First-principles data

crystal	space group	system	theory	remark	result
interface model of monoclinic HfO₂(001) on a-SiO₂	-	O atom (bonded to 3 Hf at 1.97 to 2.26 Å; 5.0 Å from the defect's centre; 2.0 Å into the monoclinic HfO2 from the interface) at a regular Si atom (as a self-trapping site) (charge -2; 1.4 Å into the amorphous SiO2 from the interface) in a stack	r2SCAN ΔSCF on HSE06 geometries	atoms' shifts narrowly missed their lab check; one small model of the interface; atoms move off their sites	O 1s binding energy shift with respect to the average peak position within the monoclinic HfO₂ without the defect -1.23 eV
monoclinic HfO2	P21/c	Ba on Hf's site next to Nb on Hf's site, in its lowest form at each charge	DFT-r2SCAN	not checked against measurements	lowest eigenvalue of the elastic dipole tensor in charge state -1, with the Fermi level at the VBM (positive for lattice expansion) 12.6 eV; elastic dipole tensor, middle principal component, q = -1, EF at VBM, positive if the defect expands the lattice 23.7 eV; largest elastic dipole eigenvalue at charge -1, Fermi energy at the valence-band maximum (positive if the lattice expands) 31.7 eV
a free-standing (-111) film of 6 cation layers cut from monoclinic (P21/c) Hf0.5Zr0.5O2	-	Hf and Zr in alternate planes, with 2 H2O taken up on each face, doped with 2 N for O and 1 O vacancy per 44 Å² cell, dopants in the middle layers	one-shot HSE06 on r2SCAN+rVV10 orbitals and geometries	not checked against measurements	dopant solution energy referenced to NH₃ (taken up) and H₂O (released) 2.987 eV per N
surface reaction MoH₂_ads → MoH_ads + H_ads on tetragonal MoSi₂(110) terminated by both Mo and Si atoms	-	-	optB88-vdW//rev-vdW-DF2	this method puts whole depositions too far uphill	reaction energy relative to isolated adsorbed species, without coadsorbate interactions 0.76 eV
β-Ga₂O₃	-	complex formed by a Be-for-Ga substitution and an O vacancy, charge -1, at a 6-fold site of Ga and a 3-fold site of O, C1 but nearly Cs symmetry, local vibrational mode: the highest of 2	DFT-r2SCAN	its lab check passed, but had no case like this	ω_harm 900 cm-1
4H-SiC	-	complex formed by a Si-on-C antisite and a Ti-for-Si substitution, 4H polytype, charge 0, C3v symmetry, atom: the defect's Si, with 3 Si and 1 Ti as neighbours	RPBE at r2SCAN's lattice	-	highest single-atom vibrational wavenumber with all other atoms frozen 466 cm-1
Ru(0001), with a quarter layer of O in hcp hollows (2×2)	-	C atom (in C8H20N2Si; bonded to 2 H, N and C; C-N 1.50 Å, C-C 1.52 Å; one of 2 alike) of reacted SiH2(NEt2)2 (split into C8H20N2Si (on O and Ru) and 2 × H (on Ru)), coverage 0.57 per nm²	r2SCAN ΔSCF on r2SCAN+rVV10 geometries	its lab check passed, but had no case like this; other products may be lower	binding energy of the C 1s photoemission line (zero at the Fermi level, calibrated using one measured line) 285.40 eV
diamond cubic Si	Fd-3m	C on Si's site next to S on Si's site, in its lowest form at each charge	DD-r2SCAN	-	V_rel (q = +1, EF = VBM) -16.5 Å3; relaxation volume for q = +1, EF at the CBM -19.2 Å3; dE_f/dε_∥ ((001) biaxial strain, tension positive, charge state +1, EF = E_VBM) 129 meV/%; rate of change of the formation energy with uniaxial-stress tensile strain along [110], q = +1, Fermi energy at the valence band edge, lowest value over orientations -11 meV/%; max ∂E_form/∂ε for [110] uniaxial stress, tension positive, maximum taken over orientations, charge state q = +1, εF = VBM 131 meV/%
amorphous organosilicate dielectric (SiCOH) averaging 0.33 methyl groups per silicon atom (simulated as Si₃₀C₁₀O₅₅H₃₀)	-	reaction Si-CH3 + CH3OH → Si-OCH3 + CH4 of one molecule with one Si-CH3 bond, at one 1.83 Å bond picked as typical, with the attacked Si bonded to O at 1.61, O at 1.63, O at 1.65 and C at 1.83 Å, and the leaving C to 3 H and 1 Si at angles of 110°, 111° and 112° to the bond	PBE0-D3(BJ) on r2SCAN+rVV10 geometries	barely checked against measurements; the glass is a bond-switching model; probably about 0.2 eV too low, to judge by coupled cluster on molecules	barrier height ΔE‡ relative to the infinitely separated molecule and glass 1.79 eV; activation energy relative to the molecule's lowest-energy state next to the bond 2.23 eV
transition state of the gas-phase protolysis SiCl(CH3)3 + CH3C(O)OH → Si(CH3)3(OC(CH3)(O)) + HCl	-	singlet path	ωB97X-D3(BJ)	-	forming H–Cl bond length 1.87 Å; Mayer bond order of the forming H-Cl bond 0.26
gaseous W(NtBu)(NMe2)2	-	name: (tert-butylimido)bis(dimethylamido)tungsten	binary-encounter-Bethe (BEB) theory on G0W0 levels//ωB97X-D3(BJ)	not checked against measurements	peak electron-impact TICS 39.1 Å²; electron energy at the ionization cross section maximum 70 eV
pristine AlN(101̄0)	-	ordered monolayer of the amine C8H19N (R-NH2 → RNH2*, R = octyl)	rev-vdW-DF2	not checked against measurements; a small difference, which magnifies errors; at one density or more, protons moved, so the layer isn't quite the equation's product	differential reaction energy per molecule from 2.59 to 3.24 molecules/nm² (negative = favorable) -3.0 eV; differential reaction energy per molecule from 3.24 to 4.32 molecules/nm² (negative = favorable) -2.8 eV
a-InGaZnO (In:Ga:Zn = 3:2:1)	-	Zn atom (bonded to 4 O; 2.87 Å from the defect) at an O vacancy (charge +2; the missing O was bonded to 2 In and 1 Ga; nearest metals Ga at 2.3 Å, In at 2.5 Å, In at 2.6 Å, Zn at 2.9 Å and In at 3.1 Å)	DFT-r2SCAN	not checked against measurements; a learned potential made the glass; without the cell's charged background, about 0.2 eV higher per unit of positive charge; with the core hole its sign may differ	initial-state Zn 1s core-level binding energy shift relative to the Zn average in the defect-free film -0.15 eV; Zn 1s binding energy shift in the initial-state approximation, relative to the same atom without the defect -0.21 eV
InGaZnO4	P2/m	Mg on Zn's site next to a vacancy of Zn, with its cations ordered, net spin 1 μB at charge -1 and 0 μB at charge -2	HSE06 + one-dimensional multiphonon theory	one charge is never the lowest (negative U); the carrier changes its orbital on the way; such values missed their lab check badly, and real capture can be far faster	direct multiphonon electron capture cross-section at 300 K, charge state -1 7.5e-19 cm²; direct multiphonon electron capture cross-section at 150 K, charge state -1 1.5e-19 cm²; direct multiphonon electron capture cross-section at 450 K, charge state -1 1.5e-18 cm²; Cn (300 K, direct multiphonon capture, defect charge q = -1 before capture) 1.7e-11 cm³/s; thermal activation energy of σn near 300 K, electron capture at q = -1 0.05 eV
IrH(PF₃)₃ + NH₃ → IrH₂(NH₂)(PF₃)₃ (gas phase, oxidative addition)	-	-	ωB97M-V//ωB97X-D3(BJ)	this method missed its lab check on activation energies; the saddle lies below the product; strong spin-orbit coupling is left out	enthalpy barrier at 298 K with respect to the free reactants on the singlet potential energy surface 83.2 kJ/mol
Cl elimination from adsorbed SiHCl₃ to adsorbed SiHCl₂ on Si-terminated CoSi₂(111) carrying 3.4 EtCp/nm²	-	1.49 nm² cell	optB88-vdW//rev-vdW-DF2	not checked against measurements; the layer rearranges into a lower form than its reference; the layer has a lower arrangement that the search missed	reaction energy relative to isolated adsorbed species, without coadsorbate interactions -0.13 eV
Al(CH₃)₃I(ads) → Al(CH₃)₃(ads) + I(ads) on Al/Cu-terminated θ-CuAl₂(101)	-	-	optB88-vdW//rev-vdW-DF2	this method puts whole depositions too far uphill	reaction energy relative to isolated adsorbed species, without coadsorbate interactions -0.33 eV
MgF2	P42/mnm	rutile-type structure, in shear on (110) along [001], other stresses relaxed	DFT-r2SCAN	-	τ_true at shear strain γ = 21% 10.4 GPa; τ_true at shear strain γ = 24.5% 11.0 GPa; τ_true at shear strain γ = 28% 10.6 GPa
Al3 Li1	Pm3̄m, no. 221	aluminum–lithium divacancy	DFT-r2SCAN	not checked against measurements; its lowest form is 2 × Li vacancy plus Li on Al's site	E_bind (energy released on pairing) for 2 × Li vacancy and Li on Al's site -0.02 eV
Al2O3 on 4H-SiC(0001)	-	O atom (bonded to 4 Al at 1.78 to 2.13 Å; 3.4 Å from the defect's centre; 5.1 Å into the amorphous Al2O3 from the interface at the C face (000-1) of 4H-SiC) at an O vacancy (charge +2; 5.3 Å into the amorphous Al2O3 from the interface at the C face (000-1) of 4H-SiC) in a stack	PBEsol ΔSCF on HSE06 geometries	atoms' shifts narrowly missed their lab check; one small model of the interface; includes a wider rearrangement of the stack	O 1s core-level shift relative to the same atom in the defect-free structure 0.90 eV; O 1s core-level shift in the initial-state approximation, with respect to the same atom in the absence of the defect 0.91 eV; final-state contribution to the O 1s core-level shift relative to the same atom without the defect -0.01 eV
an extra Ta atom in amorphous Ru70Ta30	-	relaxed from the largest voids, mean over sites	DFT-r2SCAN	not checked against measurements; a learned potential made the glass	solution energy referenced to bulk Ta -0.34 eV
α-cristobalite SiO₂(101) surface with 4.9 single silanol groups per nm²	-	band of the Si-O stretch of OH bonded to Si (mixed with the motion of the slab's own bonds; bend of OH bonded to Si; 7 modes per cell) at the reacting site before the step Hf-O-H* + HfCl4 → Hf-O-HfCl3* + HCl (earlier: HfCl4 binds at O-H and loses Cl as HCl, then H2O replaces the grafted group's Cl with OH, releasing HCl (three times)), 1.6 nm² cell	rev-vdW-DF2	such values missed their lab check in r2SCAN+rVV10	intensity-weighted average harmonic wavenumber 914 cm-1
a-InGaZnO (In:Ga:Zn = 2:1:3)	-	O atom (bonded to 1 In and 2 Zn; 3.04 Å from the defect) at an O vacancy (charge +2; the missing O was bonded to 2 In and 2 Zn; nearest metals Zn at 2.1 Å, In at 2.3 Å, In at 2.3 Å, Zn at 2.4 Å and Zn at 3.5 Å)	LAK on r2SCAN geometries	such values missed their lab check; a learned potential made the glass	C_Q(¹⁷O) 4.86 MHz
bare anatase-phase TiO₂ (101) substrate	-	C atom (bonded to 3 H and Ga; one of 3 alike) of intact adsorbed GaMe3, coverage 0.86 per nm²	HSE06 ΔSCF on r2SCAN+rVV10 geometries	not checked against measurements	chemical shift ΔEb of the C 1s core level relative to C with 3 H and one Ga as bonded neighbours in an isolated Ga(CH3)3 molecule -1.22 eV
HBr adsorbed on hydroxylated MgO(111) having 13.1 bridging OH/nm²	-	coverage 1.09 per nm², reacted: split into Br (unbound) and H (on O), 1 Br-H bond opened	HSE06-D3//r2SCAN+rVV10	not checked against measurements; other products may be lower	E_ads for reactive adsorption from the gas phase (negative if exothermic) -1.43 eV
pristine Al(111)	-	ordered monolayer of C6H6O (R-OH → RO* + ½ H2, R = phenyl), 4.84 molecules per nm², 2 per cell	BEEF-vdW on rev-vdW-DF2 geometries	not checked against measurements	bare-substrate work function 4.28 eV
a-InGaZnO (In:Ga:Zn = 4:1:1)	-	O atom (bonded to 3 In and 1 Zn; 3.31 Å from the defect) at an O vacancy (charge +2; the missing O was bonded to 2 In and 1 Ga; nearest metals In at 2.5 Å, Ga at 2.6 Å, In at 2.6 Å, In at 3.2 Å and In at 3.5 Å)	LAK on r2SCAN geometries	such values missed their lab check; a learned potential made the glass; the sign means little, as η is near 1	C_Q(¹⁷O) 3.12 MHz
amorphous In-Zn oxide (In:Zn = 2:1)	-	In atom (bonded to 5 O; to 6 O without the defect; 2.99 Å from the defect) at an O vacancy (charge +2; the missing O was bonded to 2 In and 1 Zn; nearest metals In at 2.1 Å, Zn at 2.4 Å, In at 3.0 Å, Zn at 3.0 Å and In at 3.2 Å)	DFT-r2SCAN	not checked against measurements; a learned potential made the glass; includes a lasting rearrangement of the glass; without the cell's charged background, about 0.2 eV higher per unit of positive charge; with the core hole its sign may differ	initial-state In 1s core-level binding energy shift relative to the In average in the defect-free film 0.30 eV; In 1s binding energy shift in the initial-state approximation, relative to the same atom without the defect 0.26 eV
amorphous indium gallium oxide with an atomic In:Ga ratio of 1:2	-	Ga atom (bonded to 4 O and 1 H; to 5 O without the defect; 1.72 Å from the defect) at an O vacancy with one H 3.6 Å away (charge -1; as H on metal; the missing O was bonded to 1 In and 2 Ga; the metals nearest to the vacant site are In at 1.5 Å, Ga at 1.7 Å, In at 2.5 Å, Ga at 3.0 Å and Ga at 3.3 Å)	HSE06 on r2SCAN geometries	such values missed their lab check; a learned potential made the glass; metals trap two of the electrons, and in HSE06 such forms are almost never as stable as charge +1	⁷¹Ga QCC (C_Q) 13.5 MHz
Al(CH₃)F surface species on a NiAl(100) slab with aluminum termination	-	-	optB88-vdW//rev-vdW-DF2	the same calculation in rev-vdW-DF2 missed its lab check	formation energy relative to Al(s), CH₄(g), HF(g) and H₂(g) -2.55 eV
pristine TiC(100)	-	ordered monolayer of the amine C4H11N (R-NH2 → RNH2*, R = butyl), 4.29 molecules per nm², 2 per cell	rev-vdW-DF2	this kind of calculation missed its lab check	molecular layer thickness, taken as the vertical distance from the uncoated surface's top atom to the layer's top atom, H not counted 5.7 Å
antipolar orthorhombic (Pbca) Hf₀.₅Zr₀.₅O₂ co-doped with 6.25 cat.% Ge and 6.25 cat.% Ce	-	stress-free, one quasi-random Hf14Zr14Ge2Ce2O64 cell	HSE06 on r2SCAN+rVV10 geometries	not checked against measurements	calculated E_gap (counting any defect levels) 3.83 eV